- IrHfGe (space group Pnma), neutral vacant Ir site (Va_Ir), 24-atom host supercell: DFT-HSE06 D(E) averaged from about 0.4 eV below to about 0.4 eV above E_F 0.386 states/eV per atom